First-principles data

Formula & Symmetry & System & Functional & Work function φ [eV] \\
\hline
Y8SiAs4S3 & R-3m & (0001) surface, ending in half a plane of Y over SiS3 & r²SCAN & 2.62 \\